DFT results

When a single adatom of Mo on Ta(110) with one quarter of its top-layer sites taken by Sb is calculated with r2SCAN+rVV10 (remark: the adatom is metastable, as it's lower once it enters or rearranges the surface; the adatom is partly embedded, or the surface buckles under it; the added element's arrangement is assumed), the energy change upon incorporation by exchange with a surface atom is -2.275 eV.